DFT results

AgLiAl2Se4 (I-4) was studied in WC, where its energy of formation equals -0.83 eV/atom.

Within r2SCAN+SOC, TaIr2Cu (I4/mmm) is found to have an energy of formation of -0.49 eV/atom.

Zn5S2Te3 (I-4m2) was studied in HSE06 hybrid DFT (remark: doubtful: it includes the strain energy of another functional's geometry), where its energy of formation equals -0.71 eV/atom.

Within PET-OMat-S (machine-learned potential), VCoSi (F-43m) is found to have an energy of formation of -0.54 eV/atom.